DFT results

Calculations on Re2OsB6 [P63/mmc] with r2SCAN meta-GGA yield a r2SCAN resistivity of a square wire of width 8 nm at 300 K of 9.7 μΩ·cm. With r2SCAN meta-GGA, we obtain for MnP-type NiSi [Pnma, No. 62] a r2SCAN resistivity of a square wire of width 8 nm at 300 K of 17.1 μΩ·cm.